Computed values

5-layer stack of BN in Ab Ca Ac Cb Bc stacking, stacking written from the bottom layer up, anion sites capitalized
functional: rev-vdW-DF2
remark: not checked against measurements; this method probably binds layers somewhat too strongly
interlayer E_bind (per interface): 21.24 meV/Å^2

bilayer of H-MoSeTe (Se-Mo-Te from the bottom) sliding from AbA BaB to AbA CbC stacking, stacking written from the bottom layer up, anion sites capitalized
functional: rev-vdW-DF2
remark: not checked against measurements; sensitive to the choice of valence shells
interlayer E_bind for AbA BaB stacking: 23.90 meV/Å^2
activation barrier Ea for lateral sliding from the AbA BaB stacking order: 35.68 meV per unit cell
barrier height per area ΔE/A for sliding out of AbA BaB stacking: 3.546 meV/Å^2
sliding barrier ΔE from the AbA CbC state: 4.07 meV per unit cell
peak interfacial shear stress for layers sliding out of the AbA BaB configuration: 695 MPa